Simulation summary

compound & case & functional & shortest Ti-Ru distance [Å] & Bader charge of the Ti solute [e] & expansion normal to the boundary, relative to the clean one [Å] \\
\hline
Ti at the Σ7 (0001) twist grain boundary in hcp Ru & substituting for Ru, 0.75 solute atoms per nm² & r2SCAN & 2.55 & 1.45 & 0.01 \\